## GaN, Hg<sub>Ga</sub>, charge +1, spin 1, about Cs symmetry, nucleus: Ga with 4 N at 1.93 to 1.96 Å, 3.92 Å from the atom with the most spin, mean of 2 alike
PBEsol on HSE06 geometries results
nuclear quadrupole coupling constant (NQCC) of gallium-69: -7.53 MHz
spin-up minus spin-down electron count in the atom's Voronoi cell: 0.003 electrons